[r2SCAN on HSE06 geometries] monoclinic ZrO2, W(Zr), charge +1, spin 1/2, about C1 symmetry, nucleus: Zr with 7 O at 2.04 to 2.27 Å, 3.33 Å from the atom with the most spin (remark: hardly checked against measurements for such a metal; the isotropic part is numerically unsure by about 3 MHz; the isotropic part lacks core polarization; in a test radical the isotropic part was over 25% off the all-electron value): isotropic component of the ⁹¹Zr hyperfine tensor = -4.60 MHz